1. Pb6CdTe7 (I4/mmm): MACE-MPA-0 (machine-learned potential) Voigt–Reuss–Hill shear modulus 19.53 GPa, isotropic Young's modulus in the Voigt–Reuss–Hill (VRH) scheme 50.04 GPa, elastic modulus C11 61.55 GPa, elastic modulus C12 35.40 GPa, elastic modulus C13 15.70 GPa, elastic modulus C33 86.80 GPa
2. PbSn4S5 (R-3m): MACE-MPA-0 (machine-learned potential) Voigt–Reuss–Hill shear modulus 21.68 GPa, isotropic Young's modulus in the Voigt–Reuss–Hill (VRH) scheme 57.50 GPa, elastic modulus C11 83.46 GPa, elastic modulus C12 36.20 GPa, elastic modulus C13 46.84 GPa, elastic modulus C33 70.50 GPa
3. TiCuAg (P63/mmc): PET-OMAD-S (machine-learned potential) Voigt–Reuss–Hill shear modulus 44.98 GPa, isotropic Young's modulus in the Voigt–Reuss–Hill (VRH) scheme 120.9 GPa, highest zone-center phonon frequency of the computed cell 271.2 cm⁻¹, energy relative to the composition-weighted average of TiCu2 and TiAg2 in their P6/mmm forms 25.82 meV per atom, ν_H 0.344, longitudinal acoustic velocity (polycrystalline average) 4.769 km/s
4. RhAl3 (Pmmn): PET-OMat-S (machine-learned potential) Voigt–Reuss–Hill shear modulus 36.72 GPa, isotropic Young's modulus in the Voigt–Reuss–Hill (VRH) scheme 99.63 GPa, energy difference ΔE with respect to the P63/mmc phase 89.66 meV per atom, ν_H 0.356, longitudinal acoustic velocity (polycrystalline average) 5.638 km/s, polycrystalline transverse sound velocity 2.663 km/s
5. Sc2CoPd (P4/mmm): MACE-MPA-0 (machine-learned potential) Voigt–Reuss–Hill shear modulus 47.55 GPa, isotropic Young's modulus in the Voigt–Reuss–Hill (VRH) scheme 125.1 GPa, elastic modulus C11 186.5 GPa, elastic modulus C12 71.49 GPa, elastic modulus C13 83.98 GPa, elastic modulus C33 164.3 GPa
6. Sn4SiS4Se6 (P3m1): PET-OMAD-S+D3(BJ) (machine-learned potential) Voigt–Reuss–Hill shear modulus 23.06 GPa, isotropic Young's modulus in the Voigt–Reuss–Hill (VRH) scheme 58.84 GPa, elastic modulus C11 118.2 GPa, elastic modulus C12 41.70 GPa, elastic modulus C13 25.84 GPa, elastic modulus C33 38.68 GPa
7. TiTa3Si2 (Fmm2): PET-OMat-S (machine-learned potential) Voigt–Reuss–Hill shear modulus 104.6 GPa, isotropic Young's modulus in the Voigt–Reuss–Hill (VRH) scheme 266.1 GPa, ν_H 0.272, longitudinal acoustic velocity (polycrystalline average) 5.464 km/s, polycrystalline transverse sound velocity 3.059 km/s, elastic Debye temperature θ_D 402.2 K
8. MgZnHfTiN4 (P2/m): N12 Voigt–Reuss–Hill shear modulus 122.9 GPa, isotropic Young's modulus in the Voigt–Reuss–Hill (VRH) scheme 309.1 GPa, highest zone-center phonon frequency of the computed cell 685.8 cm⁻¹, ν_H 0.258, longitudinal acoustic velocity (polycrystalline average) 7.042 km/s, polycrystalline transverse sound velocity 4.022 km/s
9. ZrPb2 (Cmcm): MACE-MPA-0 (machine-learned potential) Voigt–Reuss–Hill shear modulus 30.23 GPa, isotropic Young's modulus in the Voigt–Reuss–Hill (VRH) scheme 79.56 GPa, ν_H 0.316, longitudinal acoustic velocity (polycrystalline average) 3.190 km/s, polycrystalline transverse sound velocity 1.655 km/s, elastic Debye temperature θ_D 187.7 K
10. Ba2LaFeO6 (Fm-3m): LC-ωPBE (remark: not the ground state) Voigt–Reuss–Hill shear modulus 64.14 GPa, isotropic Young's modulus in the Voigt–Reuss–Hill (VRH) scheme 167.8 GPa, elastic modulus C11 275.4 GPa, elastic modulus C12 81.27 GPa, elastic modulus C44 48.31 GPa, largest local magnetic moment (spin contribution) 2.667 μ_B
11. Nb4CuSn (I422): SevenNet-0 (machine-learned potential) Voigt–Reuss–Hill shear modulus 42.45 GPa, isotropic Young's modulus in the Voigt–Reuss–Hill (VRH) scheme 118.8 GPa, elastic modulus C11 239.3 GPa, elastic modulus C12 172.8 GPa, elastic modulus C13 171.6 GPa, elastic modulus C33 256.4 GPa
12. CaPtAs2O8 (C2/m): SevenNet-l3i5+D3(BJ) (machine-learned potential) Voigt–Reuss–Hill shear modulus 36.17 GPa, isotropic Young's modulus in the Voigt–Reuss–Hill (VRH) scheme 92.06 GPa, ν_H 0.273, longitudinal acoustic velocity (polycrystalline average) 4.638 km/s, polycrystalline transverse sound velocity 2.593 km/s, elastic Debye temperature θ_D 363.6 K
13. Ga7N5As2 (R3m): PET-MAD-S 1.6 (machine-learned potential) Voigt–Reuss–Hill shear modulus 40.82 GPa, isotropic Young's modulus in the Voigt–Reuss–Hill (VRH) scheme 106.2 GPa, elastic modulus C11 194.9 GPa, elastic modulus C12 86.49 GPa, elastic modulus C13 33.43 GPa, elastic modulus C33 133.7 GPa
14. CsSnTe3 (P-1): PET-OMat-S (machine-learned potential) Voigt–Reuss–Hill shear modulus 3.44 GPa, isotropic Young's modulus in the Voigt–Reuss–Hill (VRH) scheme 9.07 GPa, highest zone-center phonon frequency of the computed cell 191.7 cm⁻¹, ν_H 0.319, longitudinal acoustic velocity (polycrystalline average) 1.682 km/s, polycrystalline transverse sound velocity 0.867 km/s
15. Hf2Zr2C (P4/mmm): DFT-PBEsol Voigt–Reuss–Hill shear modulus 63.87 GPa, isotropic Young's modulus in the Voigt–Reuss–Hill (VRH) scheme 166.6 GPa, elastic modulus C11 230.3 GPa, elastic modulus C12 102.1 GPa, elastic modulus C13 97.64 GPa, elastic modulus C33 220.3 GPa
16. La2CdCuSi2 (P-6m2): MACE-MPA-0 (machine-learned potential) Voigt–Reuss–Hill shear modulus 40.31 GPa, isotropic Young's modulus in the Voigt–Reuss–Hill (VRH) scheme 100.4 GPa, elastic modulus C11 141.4 GPa, elastic modulus C12 45.90 GPa, elastic modulus C13 42.58 GPa, elastic modulus C33 74.62 GPa
17. Sr2CdO3 (I4/mmm): DFT (LDA) Voigt–Reuss–Hill shear modulus 64.68 GPa, isotropic Young's modulus in the Voigt–Reuss–Hill (VRH) scheme 163.7 GPa, elastic modulus C11 193.2 GPa, elastic modulus C12 84.73 GPa, elastic modulus C13 64.74 GPa
18. Ga3In2P4Sb (Cm): SevenNet-0 (machine-learned potential) Voigt–Reuss–Hill shear modulus 22.51 GPa, isotropic Young's modulus in the Voigt–Reuss–Hill (VRH) scheme 59.50 GPa, ν_H 0.322, Vickers hardness H_V from an empirical formula 3.399 GPa, longitudinal acoustic velocity (polycrystalline average) 4.293 km/s, polycrystalline transverse sound velocity 2.201 km/s
19. ZnCdGe2P3As (P1): MACE-MPA-0 (machine-learned potential) Voigt–Reuss–Hill shear modulus 26.33 GPa, isotropic Young's modulus in the Voigt–Reuss–Hill (VRH) scheme 69.96 GPa, ν_H 0.328, longitudinal acoustic velocity (polycrystalline average) 4.777 km/s, polycrystalline transverse sound velocity 2.415 km/s, elastic Debye temperature θ_D 285.2 K
20. KInW2O8 (P-3m1): DFT-PBEsol Voigt–Reuss–Hill shear modulus 16.10 GPa, isotropic Young's modulus in the Voigt–Reuss–Hill (VRH) scheme 41.31 GPa, elastic modulus C11 82.72 GPa, elastic modulus C12 39.31 GPa, elastic modulus C13 13.38 GPa
21. MgAs2O6 (C2/m): MACE-MPA-0 (machine-learned potential) Voigt–Reuss–Hill shear modulus 37.07 GPa, isotropic Young's modulus in the Voigt–Reuss–Hill (VRH) scheme 89.68 GPa, ν_H 0.210, longitudinal acoustic velocity (polycrystalline average) 5.121 km/s, polycrystalline transverse sound velocity 3.104 km/s, elastic Debye temperature θ_D 434.8 K
22. GaBrI2 (C2/m): PET-OMAD-S+D3(BJ) (machine-learned potential) Voigt–Reuss–Hill shear modulus 6.11 GPa, isotropic Young's modulus in the Voigt–Reuss–Hill (VRH) scheme 15.75 GPa, ν_H 0.290
23. BaSr3Mg2As4 (Cm): MACE-MPA-0 (machine-learned potential) Voigt–Reuss–Hill shear modulus 20.48 GPa, isotropic Young's modulus in the Voigt–Reuss–Hill (VRH) scheme 52.08 GPa, ν_H 0.271, longitudinal acoustic velocity (polycrystalline average) 3.974 km/s, polycrystalline transverse sound velocity 2.227 km/s, elastic Debye temperature θ_D 237.2 K
24. K3MgZnBiO6 (C2): PET-OMat-S (machine-learned potential) Voigt–Reuss–Hill shear modulus 41.74 GPa, isotropic Young's modulus in the Voigt–Reuss–Hill (VRH) scheme 106.9 GPa, ν_H 0.281, longitudinal acoustic velocity (polycrystalline average) 5.256 km/s, polycrystalline transverse sound velocity 2.902 km/s, elastic Debye temperature θ_D 396.7 K